[transition-state theory on ωB97M-V//r2SCAN+rVV10] a-SiO2 (4.1 OH/nm²), (cyclopentadienyl)indium adsorbed, supercell area of 1.45 nm² (remark: not checked against measurements; one patch of a glass that a learned potential made; the reference surface relaxed to a lower form; the slab has a lower form): molecular desorption activation energy from the local Arrhenius slope at 250 °C = 0.78 eV, log10[k_des,mol (s⁻¹)] at 150 °C = 6.7, log10[k_des,mol (s⁻¹)] at 250 °C = 8.5, log10[k_des,mol (s⁻¹)] at 350 °C = 9.7, log10[k_des,mol (s⁻¹)] at 450 °C = 10.5
[transition-state theory on optB88-vdW//r2SCAN+rVV10] amorphous Si3N4 with 4.3 NH2 and 4.3 NH per nm², tetrakis(dimethylamido)molybdenum adsorbed on a full inhibitor layer of acetic acid (bound by AcOH + NH2* → C2H3O2* + NH3; 4.3 per nm²), less one molecule per cell,, 1.16 nm² cell (remark: not checked against measurements; one patch of a glass that a learned potential made; the slab has a lower form; with estimated vibrations): molecular desorption activation energy from the local Arrhenius slope at 250 °C = 0.91 eV, log10[k_des,mol (s⁻¹)] at 150 °C = 7.7, log10[k_des,mol (s⁻¹)] at 250 °C = 9.8, log10[k_des,mol (s⁻¹)] at 350 °C = 11.2